Computed values

At the RPBE level, Cu substituting for Mo at the coincidence interface of tetragonal MoSi2(110) with bcc Ta(110) (one solute atom per 1.06 nm², matched at 3:7 surface cells, rotated by 24.7°, Ta strained by 1.4% and -3.1%) (remark: the same calculation in r2SCAN missed its lab check; an idealized interface, with no sites tried inside the Ta; the conductor would break within itself first) shows a Rice-Wang change in the work of separation per solute atom (negative if embrittling) (solute on the MoSi2 fracture surface) of -1.27 eV. According to RPBE on r²SCAN geometries, Cu at the Os position in AlOs (Pm-3m, no. 221) (remark: not checked against measurements) has a solution energy (against bulk Cu and bulk Os) of 0.08 eV. According to HSE06 hybrid DFT, the complex formed by an O vacancy and Mg at the Hf position in hafnium zirconate (Pc, no. 7) (polar orthorhombic phase, Hf and Zr in alternate (001) planes, charge -1, spin 1/2, on the O site with 2 Hf and 1 Zr at a mean 2.11 Å, about C1 symmetry, nucleus: O with 2 Hf at 2.09 to 2.33 Å and 2 Zr at 2.16 to 2.23 Å, 2.23 Å from the atom with the most spin) has a principal ¹⁷O hyperfine value (smallest in size) of -9.30 MHz, a principal ¹⁷O hyperfine value (middle in size) of -9.50 MHz, a principal ¹⁷O hyperfine value (largest in size) of -22.3 MHz and a core-polarization part of the isotropic ¹⁷O hyperfine coupling of 2.60 MHz. According to r²SCAN ΔSCF on r²SCAN+rVV10 geometries, an I atom (in I2Si; bonded to Si, and to Ge of the surface; one of 2 alike) of reacted SiI4 (split into I2Si (on Ge) and 2 × I (on Ge)) on bare (100)-oriented germanium surface with asymmetric dimers in a primitive (2×2) pattern (coverage = 0.78/nm2) (remark: not checked against measurements; other products may be lower) has a core-level I 3d5/2 binding-energy shift (relative to I bonded to Si in gaseous SiI4) of -1.92 eV, an initial-state part of the I 3d5/2 shift (relative to I bonded to Si in gaseous SiI4) of 0.24 eV and a final-state (screening) part of the I 3d5/2 shift (relative to I bonded to Si in gaseous SiI4) of -2.16 eV. According to optB86b-vdW on r²SCAN geometries, vacancy-mediated migration of Pd in CNTi2 (I4_1/amd, no. 141) (ordered-alloy cell, substitutional defect at Ti as a complex with a Ti monovacancy) (remark: the same calculation in r2SCAN missed its lab check; diffusion in real samples may be far faster) has an activation energy of diffusion with equilibrium vacancies (against bulk Ti) of 9.29 eV. According to PBE0-D3(BJ)/SMD//B3LYP-D4, the NH3-promoted aqueous hydrolysis of the Si-Si bond of SiH2(OH)-SiH3 (Si cluster model) (associative attack at 1 molar etchant, with 3 more water molecules included explicitly) (remark: this method missed its lab check) has a Gibbs energy barrier at 25 °C (largest rise from the reactants or any minimum reached first) of 52.7 kJ/mol and a log10 of the Eyring rate per bond in s⁻¹ (25 °C, 1 mol/L of etchant) of 3.6. According to PBEsol ΔSCF on HSE06 geometries, an In atom (bonded to 5 O at 2.04 to 2.34 Å; 2.2 Å from the defect's centre; 3.1 Å into the amorphous In3GaZn2O8 from the interface) at an O vacancy (charge +2; 4.0 Å into the amorphous In3GaZn2O8 from the interface) in a stack of a-HfO2 on a-In3GaZn2O8 (remark: atoms' shifts narrowly missed their lab check; one small model of the interface; atoms move off their sites; the defect has rebonded away from its first site) has a core-level In 3d binding-energy shift (relative to the mean line inside the amorphous In3GaZn2O8 without the defect) of 0.74 eV, an initial-state part of the In 3d shift (relative to the mean line inside the amorphous In3GaZn2O8 without the defect) of 0.79 eV and a final-state (screening) part of the In 3d shift (relative to the mean line inside the amorphous In3GaZn2O8 without the defect) of -0.05 eV. At the LAK on r²SCAN geometries level, an O atom (bonded to 2 In and 1 Ga; 3.91 Å from the defect) at interstitial H (charge +1; as a hydroxyl; nearest metals Ga at 2.4 Å, Ga at 2.7 Å, Ga at 2.7 Å, Ga at 3.4 Å and In at 3.5 Å) in amorphous multicomponent oxide with In, Ga and Zn cations in a mole ratio of 2:3:1 (remark: such values missed their lab check; a learned potential made the glass) shows a quadrupole coupling C_Q of ¹⁷O of 4.07 MHz.